1. Sr3Ir4Sn4 in I-42m, neutral Sn vacancy, 33-atom cell: r2SCAN+SOC density of states within about 0.4 eV of the Fermi energy 0.520 states/eV per atom
2. TiIr$_{2}$In in #139, hafnium replacing titanium, 12.5% Hf doping: r2SCAN meta-GGA density of states within about 0.4 eV of the Fermi energy 0.274 states/eV per atom
3. Hf3N in P6322: DFT (PBEsol) density of states within about 0.4 eV of the Fermi energy 0.546 states/eV per atom
4. WCrFeAl in #216: OFR2 density of states within about 0.4 eV of the Fermi energy 0.825 states/eV per atom, spin polarisation in the vicinity of the Fermi level -64.19 %, largest local spin magnetic moment μ$_{spin}$ 0.796 μB
5. In5Bi2Te in Fmm2, neutral Bi vacancy, 32-atom cell: HSE06 hybrid DFT density of states within about 0.4 eV of the Fermi energy 0.374 states/eV per atom
6. LaScAl4 in F-43m, Zr substituting for La, 25% Zr: r2SCAN meta-GGA density of states within about 0.4 eV of the Fermi energy 0.527 states/eV per atom
7. Ba$_{3}$Sn$_{8}$Bi in #156: r2SCAN meta-GGA density of states within about 0.4 eV of the Fermi energy 0.442 states/eV per atom
8. La$_{2}$Rh$_{4}$Ga$_{3}$Al in #115, neutral aluminum antisite on the rhodium site (site 1 of 3), 30-site supercell: HSE06 hybrid DFT density of states within about 0.4 eV of the Fermi energy 0.488 states/eV per atom
9. HfTi$_{3}$Al$_{2}$C$_{2}$ in #156: r2SCAN meta-GGA density of states within about 0.4 eV of the Fermi energy 0.351 states/eV per atom
10. BaPd$_{6}$Ge$_{4}$ in #187, tin replacing germanium (9-fold site), substituted fraction x = 1/12: optB88-vdW density of states within about 0.4 eV of the Fermi energy 0.442 states/eV per atom
11. TaV$_{2}$Mn$_{3}$ in #123, neutral missing manganese atom (next to 6 Mn, 4 Ta and 4 V), 24-site supercell: HISS density of states within about 0.4 eV of the Fermi energy 0.224 states/eV per atom
12. Hf$_{5}$Fe$_{2}$Au in #140, neutral iron antisite on the gold site, 32-site supercell: mBEEF density of states within about 0.4 eV of the Fermi energy 0.893 states/eV per atom
13. MoPt2-type WPt$_{2}$, indium replacing platinum, 25% In doping: DFT-LDA density of states within about 0.4 eV of the Fermi energy 0.625 states/eV per atom
14. Ti3Pt in Pm-3n, V substituting for Pt, 1 in 8: HSE06 hybrid DFT density of states within about 0.4 eV of the Fermi energy 0.900 states/eV per atom
15. Ni$_{3}$Ga$_{7}$ in #229, palladium replacing nickel, substituted fraction x = 1/12: HSE06 hybrid DFT density of states within about 0.4 eV of the Fermi energy 0.192 states/eV per atom
16. Cr3MnGa2 in P4mm, Ge substituting for Ga (next to 6 Cr, 4 Ga and 4 Mn), 1 in 8: DFT-LDA density of states within about 0.4 eV of the Fermi energy 0.820 states/eV per atom
17. ordered Ta$_{0.125}$Nb$_{0.875}$ in #139, neutral tantalum antisite on the niobium site (site 1 of 3), 32-site supercell: r2SCAN+SOC density of states within about 0.4 eV of the Fermi energy 1.373 states/eV per atom
18. Rh$_{3}$P$_{2}$ in #21, sulfur replacing phosphorus, substituted fraction x = 1/12: DFT (PBEsol) (remark: doubtful: it relaxed to a cell whose proportions differ from the given one's by over 8%) density of states within about 0.4 eV of the Fermi energy 0.520 states/eV per atom
19. ordered Ta$_{0.5}$Nb$_{0.5}$C in #160: MGGAC density of states within about 0.4 eV of the Fermi energy 0.328 states/eV per atom
20. Pd$_{2}$AuSi$_{4}$ in #166, aluminum replacing silicon (7-fold site), substituted fraction x = 1/28: r2SCAN+SOC density of states within about 0.4 eV of the Fermi energy 0.298 states/eV per atom
21. Co$_{3}$Ni$_{5}$ in #25, neutral missing nickel atom (site 2 of 5), 32-site supercell: optPBE-vdW density of states within about 0.4 eV of the Fermi energy 1.247 states/eV per atom, spin polarisation in the vicinity of the Fermi level -64.74 %, net spin magnetisation per cell 31.28 μB, largest local spin magnetic moment μ$_{spin}$ 1.673 μB
22. CuPSe in #62: DFT (PBEsol) density of states within about 0.4 eV of the Fermi energy 0.214 states/eV per atom
23. ZrTiFe$_{2}$H$_{2}$ in #12: SOGGA11 density of states within about 0.4 eV of the Fermi energy 0.739 states/eV per atom, formation energy referenced to the Pmma phases of TiFeH and ZrFeH 20.66 meV/atom
24. Pt$_{9}$Zn$_{2}$Sn in #123, silver replacing platinum (site 2 of 4), substituted fraction x = 1/18: r2SCAN meta-GGA density of states within about 0.4 eV of the Fermi energy 0.639 states/eV per atom